First-principles data

ωB97M-V//r²SCAN+rVV10 gives the reaction OH* + AcOH → OAc* + H2O (AcOH = acetic acid) on methylated amorphous SiO2 (a model of SiOCH), with 2.8 Si-CH3 and 1.4 OH per nm² (1.45 nm² cell) (remark: r2SCAN+rVV10 missed its lab check on barriers; one patch of a glass that a learned potential made; the slab may have a lower form) a saddle-point energy relative to the isolated reactants of 0.10 eV.